Ni(111)–SiO₂(100) (rutile type) interface by r2SCAN+rVV10 with HSE06 band edges → electron barrier 3.61 eV; vs experimental value: Ni on SiO2 (amorphous): Schottky barrier for electrons = 3.65 eV (film, metal Fermi level to oxide conduction band edge)
cubic TiC(100) contact to cubic InP(100) by r2SCAN+rVV10 with HSE06 band edges (remark: this method failed a lab check: a barrier's change between two metals on one substrate) → electron barrier 0.07 eV, hole barrier 1.32 eV
fcc Cu(100) contact to hexagonal MoTe₂(0001) by r2SCAN+rVV10 with HSE06 band edges (remark: this method failed a lab check: a barrier's change between two metals on one substrate) → electron barrier 0.34 eV, hole barrier 0.87 eV
Pm-3m PrCd(100) on P42/nmc ZrO2(100) by r2SCAN+rVV10 with HSE06 band edges (remark: this method failed a lab check: a barrier's change between two metals on one substrate; 4f levels left out) → electron barrier 0.89 eV, hole barrier 4.80 eV
Cu(111)–antifluorite-type Na₂O(111) interface by r2SCAN+rVV10 with HSE06 band edges → electron barrier 2.54 eV
Y₂In/Ge(111) contact by r2SCAN with HSE06 band edges (remark: this method failed its lab check) → electron barrier 0.41 eV, hole barrier 0.25 eV
P63/mmc Ti3Al(20-21) on C2/m Ca3V2O8(11-2) by r2SCAN+rVV10 with HSE06 band edges (remark: this method failed a lab check: a barrier's change between two metals on one substrate) → electron barrier 0.52 eV, hole barrier 4.48 eV
Cu(001)–wolframite-type ZnWO₄(010) interface by r2SCAN+rVV10 with HSE06 band edges → electron barrier 0.56 eV
cubic ScAs(100) contact to monoclinic CaGa₄O₇(110) by r2SCAN+rVV10 with HSE06 band edges (remark: this method failed a lab check: a barrier's change between two metals on one substrate) → electron barrier 0.52 eV, hole barrier 3.97 eV
VPd₃/GaN(0001) contact by r2SCAN with HSE06 band edges (remark: this method failed its lab check) → electron barrier 1.15 eV, hole barrier 2.01 eV
ZrGe/AlGaN₂(0001) contact by r2SCAN with HSE06 band edges (remark: this method failed its lab check) → electron barrier 0.56 eV, hole barrier 3.62 eV
CoSi₂/α-Ga₂O₃(0001) contact by r2SCAN with HSE06 band edges (remark: this method failed its lab check) → electron barrier 0.99 eV, hole barrier 3.63 eV